First-principles data

At the PET-OMat-S (machine-learned potential) level, HfVO₄ [C2/m, #12] shows a bulk modulus of 152 GPa.